kagome FeSn (P6/mmm); r2SCAN; shear modulus 53 GPa; E 134 GPa
Cu2Pt4SiB2S10 (P2221), (010) surface; r2SCAN; surface energy 0.74 J m-2
Nd₂ReC₂ (Pnma); r2SCAN; electrical resistivity at 300 K 66.8 μΩ·cm
ordered Ga₀.₅Al₁.₅Te₃ (P1); HSE06; theoretical band-gap energy 1.30 eV
Sm₃Si₆N₁₁ (P4bm); r2SCAN (remark: 4f levels left out); theoretical minimum direct band gap 3.44 eV
Ba₂VWO₆ (Fm-3m); r2SCAN+U; ρ_calc 7.53 g/cm³; energy above the convex hull of competing phases -13 meV per atom
γ-Mg₂GeO₄, temperature: 300, grain: 20; Boltzmann equation in r2SCAN; Tr(κ_L)/3 at 300 K from DFT (r2SCAN) and the Boltzmann transport equation 33.72 W m⁻¹ K⁻¹; minimum over directions of the lattice thermal conductivity κ_l at 300 K from r2SCAN Boltzmann transport 33.72 W m⁻¹ K⁻¹; max/min LTC anisotropy at 300 K (DFT-r2SCAN + BTE) 1.00; mean phonon Γ/ω at 300 K (r2SCAN BTE) 0.76 %; off-diagonal share of the lattice thermal conductivity at 300 K from r2SCAN Boltzmann transport 1.92 %; average lattice thermal conductivity at 300 K for a grain size of 20 nm (r2SCAN) 9 W m⁻¹ K⁻¹
Cu₃Au₃Nb₂Te₈ (R3m); r2SCAN; net magnetization 0.00 μB per atom
(110)-oriented BeGa₂O₄ surface (I-42d); r2SCAN; surface energy 1.64 J m-2
HfOS (P4/nmm); r2SCAN+rVV10; enthalpy of formation -2.82 eV atom⁻¹
(110)-oriented Be₃TeSe₂ surface (Cmc2₁); r2SCAN+rVV10; valence band maximum below the vacuum level 6.08 eV
ordered K₀.₅Na₀.₅Cu₃S₂ (Cm); r2SCAN+rVV10; enthalpy of formation -0.53 eV atom⁻¹
ordered ZnGe₀.₅Si₀.₅N₂ (I-4), temperature: 600, bands: hse06, doping: 21; r2SCAN's bands fitted to HSE06's (with spin-orbit coupling); HSE06+SOC band gap of the bands used (negative for band overlap) 4.00 eV
GeSi₂Se₆ (C2/c); HSEsol; theoretical band-gap energy 2.07 eV
TiAuGa (F-43m); r2SCAN; bulk modulus B 132 GPa
ScNiAl₂ (Cmcm); r2SCAN; net magnetization 0.00 μB per atom
CaLa(O₂)₂F (Cm); r2SCAN; net magnetization 0.00 μB per atom
(103)-oriented CaTiPd₂Bi₂ surface (I-42d); r2SCAN (remark: perhaps lowered by a distortion); surface energy 0.96 J m-2
Sc₂Zr₃N₄ (P-3m1); r2SCAN; plasma frequency anisotropy ω_p,mid/ω_p,max along the principal axes 1; solar absorptance of a flat surface 49 %; visible light transmittance of a film 10 nm thick 57 %; −ε′/ε″ (633 nm) 0.31; reflectance at 633 nm 45 %; absolute reflectance anisotropy between polarizations at 633 nm 21 points
Mg₃Sb₂ (I-42d); r2SCAN; ρ_calc 3.57 g/cm³; crystal binding energy relative to isolated atoms 2.56 eV atom⁻¹ [observed: Mg3Sb2 (hexagonal, P-3m1): density = 4 g/cm³]
NbNi (Fd-3m), (331) surface, no spin; r2SCAN; surface energy 2.60 J m-2
MgTaRu₂ (Fm-3m); r2SCAN, with independent particles; extinction coefficient k of the film at 248 nm 2.98; optical constant n of the film at a wavelength of 248 nm 1.99
ordered Ge₀.₅Si₀.₅B₁₉As₁₉ (P3); HSE06; theoretical band-gap energy 1.75 eV
Li₄CaSn₂Ge₂Te₇ (C2/m); r2SCANh; enthalpy of formation -0.72 eV atom⁻¹
MgAl₂SiN₄ (Pmn2₁); r2SCAN+rVV10; average volume per atom 10.4 A^3/atom
Cr₅PoTe₄ (I4/m); r2SCAN; net magnetization 2.00 μB per atom
ordered In₀.₅Ga₀.₅Se (P6₃mc); HSE06+D3; net magnetization 0.00 μB per atom
ZnCl2 (Ibam); r2SCAN+rVV10; ρ_calc 3.00 g/cm³; energy above the convex hull of competing phases 45 meV per atom; crystal binding energy relative to isolated atoms 2.81 eV atom⁻¹ [observed: ZnCl2 (phase not stated): density = 2.91 g/cm³, cohesive energy = 2.73 eV per atom (heats of formation)]
CrVWO6 (P42nm); r2SCAN+U with the gap of HSE06, with independent particles; extinction coefficient k of the film at 193 nm 1.30; optical constant n of the film at a wavelength of 193 nm 2.23
Li₂ZnS₂ (P3m1); r2SCAN; net magnetization 0.00 μB per atom
Ba₄Au₃Sn₃₁ (R3m); r2SCAN; ρ_calc 5.87 g/cm³; crystal binding energy relative to isolated atoms 3.36 eV atom⁻¹; N(E_F) 0.231 per eV per atom
InGeTe₂ (R-3m); LDA; ρ_calc 6.88 g/cm³; energy above the convex hull of competing phases 15 meV per atom; N(E_F) 0.42 per eV per atom